orthorhombic tin tungstate by hybrid DFT (HSE06) → theoretical band gap 2.39 eV [experiment: band gap 1.7 eV (α (orthorhombic), indirect, approximate)]
Heusler ScPd2Al by DFT (r2SCAN) → theoretical band gap 0.00 eV
cubic IrPS [#198] by r²SCAN+rVV10 → theoretical band gap 2.05 eV
orthorhombic Mg8Ru5Os3B32 [#25] by hybrid DFT (HSE06) → theoretical band gap 0.00 eV